At the r²SCAN+rVV10 level, polar orthorhombic (Pca21) Hf0.5Zr0.5O2 with Ti on 6.25% of the cation sites (clamped to the polar phase's (111) plane at 0% biaxial strain, in its own lowest orientation, one quasi-random Hf15Zr15Ti2O64 cell) shows a volume per cation site of 33.20 Å^3 and a σ_in-plane, mean (+ tensile, − compressive) of -0.2 GPa.
At the r²SCAN+rVV10 level, polar orthorhombic Hf0.5Zr0.5O2 (space group 29) with cation-site Ga at 6.25% and compensating O vacancies on 1.56% of the O sublattice ((001) thin film, in-plane biaxial strain -2%, one Hf15Zr15Ga2O63 quasirandom supercell, homogeneous ferroelectric switching along the Pbcm path in which O²⁻ penetrates the cation planes) shows a volume per cation at the transition state of 32.14 Å^3 and a theoretical bandgap (at the transition state) of 3.8 eV.